When the recoil ejection of Cl from the surface of initially bare α-quartz SiO2(0001), closed by siloxane bridges, then modified (added HCl: 0.7 per nm²) (kick along the outward normal to the Cl atom, which has 1 Cl-Si bond to the surface and is outermost, 1.44 nm² cell at 0 K, one trajectory after a recoil of 6.191 eV) is calculated with r2SCAN molecular dynamics, the kinetic energy of the Cl along the normal (at 10.3 fs) is 4.70 eV, the kinetic energy of the Cl along the normal (at 20.8 fs) is 3.06 eV, the kinetic energy of the Cl along the normal (at 34.3 fs) is 1.73 eV, the kinetic energy of the Cl along the normal (at 52.3 fs) is 1.04 eV, the kinetic energy of the Cl along the normal (at 76.3 fs) is 0.65 eV and the kinetic energy of the Cl along the normal (at 104.8 fs) is 0.47 eV.